Simulation summary

1. ordered K0.4Na0.6Cl (I4/mmm): DFT-PBE (remark: doubtful: it includes the strain energy of another functional's geometry) formation energy -1.86 eV/atom
2. β-N4Sn3: DFT-PBE volume per atom 17.2 Å3/atom
3. ordered CuIn0.5Ga0.5O2 (Pmma): SevenNet-0+D3(BJ) (machine-learned potential) K0 143 GPa
4. AlFeN2O8 (C2): DFT-PBE D_calc 2.919 g/cm3, mean nearest-neighbour distance 1.458 angstrom, cell length a 6.272 angstrom, cell length b 6.450 angstrom, lattice parameter c 6.717 angstrom, angle β between the conventional lattice vectors a and c 90.03 °
5. ordered Sn0.25Ge0.75Se2 (P-4): HSE06@PBE theoretical Eg 2.20 eV
6. SSeZr (C2/m), +1.5% uniaxial deformation along [010], cell otherwise fixed: PET-OMat-S+D3(BJ) (machine-learned potential) lowest zone-center optical phonon frequency (negative if imaginary) 67.11 cm^-1
7. Au3In3Ti2 (Amm2): DFT (r2SCAN) theoretical Eg 0.00 eV
8. ordered Si0.5Ge0.5 (P3m1): DFT (LDA) (remark: doubtful: the gap is so narrow that the bands may be inverted) hole effective mass (harmonic mean over directions) 0.141 m_0
9. ordered ZnS0.5Te0.5 (P3m1), ε_biax = -0.75% in the (11-20) plane: DFT-PBEsol volume per atom 23.3 Å3/atom
10. SSeSi, nanosheet: DFT-PBE mean nearest-neighbour distance 2.388 angstrom, thickness between the outermost atoms 2.759 angstrom, cell length a 3.405 angstrom, Si-site bond length averaged over the 6 nearest neighbours 2.403 angstrom
11. ordered Ge1.5Si1.5N4 (Cc), ε_biax = +2% in the (010) plane: DFT-PBE volume per atom 12.0 Å3/atom
12. O4SnTi (Pnc2): rSCAN (remark: doubtful) electron effective mass 1.50 m_0